DFT results

At the r²SCAN level, TbRh₃B₂ (P6/mmm) shows an Im ε_inter at ħω = 3 eV of 13 and an Im ε_inter at ħω = 5 eV of 8.2.

At the r²SCAN level, SrIr₃Ga₄ (P4/mmm) shows an Im ε_inter at ħω = 0.5 eV of 79, an Im ε_inter at ħω = 0.75 eV of 47, an Im ε_inter at ħω = 1 eV of 33, an Im ε_inter at ħω = 1.25 eV of 22, an Im ε_inter at ħω = 1.5 eV of 22 and an Im ε_inter at ħω = 2 eV of 19.